DFT results

| crystal | space group | case | functional | result |
|---|---|---|---|---|
| hexagonal Na<sub>2</sub>CO<sub>3</sub> | - | - | HSE06 | theoretical energy gap 5.0 eV |
| orthorhombic SrYF<sub>5</sub> | Immm | - | PBEsol | ΔE<sub>f</sub> -4.0 eV per atom |
| cubic TaFe<sub>3</sub> | Fm-3m | - | PBEsol | ΔE<sub>f</sub> -0.1 eV per atom |
| K2Cd2STeSe | Cm | biaxially strained by -0.75% in the (001) plane | PBEsol | effective mass of electrons 0.19 m0 |
| monoclinic CaCr<sub>2</sub>S<sub>4</sub> | P2/m | spins up-up-down | PBEsol | highest spin moment of any atom 2.868 Bohr magnetons; E − E(FM start) -1.712 meV per Cr atom |
| RhCo3 | P-6m2 | - | PBEsol | lattice parameter a 2.553 Å; c-axis lattice parameter 8.072 Å; theoretical density 10.19 g cm⁻³; average distance from each atom to its closest neighbor 2.460 Å; shortest Rh–neighbor distance in the first coordination shell 2.553 Å; maximum first-shell bond length around rhodium 2.570 Å |
| cubic ordered Zn<sub>0.25</sub>Cd<sub>0.75</sub>Te | Pm-3m | - | PET-OMat-S (machine-learned potential) | incompressibility 46 GPa |
| LiGaCl4 | I-4 | - | HSE06+BSE | binding energy of the first direct exciton 2.233 eV; lowest dipole-allowed exciton energy 4.599 eV; n(589 nm) with excitonic effects 1.729 |
| cubic Rb<sub>2</sub>LiNiF<sub>6</sub> | Fm-3m | spins ferromagnetic | r2SCAN | average DOS within approximately ±0.4 eV of the Fermi level 0.263 states/eV per atom; spin polarization near E<sub>F</sub> 98.66 %; highest spin moment of any atom 0.977 Bohr magnetons |
| Ag3AuIn8 | I4122 | - | PET-MAD-S 1.6 (machine-learned potential) | S-wave velocity of the polycrystalline material 1.218 km/s; θ<sub>D</sub>^el 145.2 K |
| cubic Pb<sub>2</sub>FeH<sub>6</sub> | Fm-3m | - | LDA | softest optical mode frequency at q = 0 (negative if unstable) 65.68 1/cm; photon energy at which the absorption coefficient reaches 10 μm⁻¹ 2.153 eV; reflectivity at 589 nm 35.34 %; index of refraction n for 589 nm light 3.877; Im(ñ) at 589 nm 0.445; index of refraction n for 193 nm light 1.209 |
| orthorhombic YCo | Cmcm | -1% uniaxial strain along [100] | HSE06 | theoretical energy gap 0.0 eV |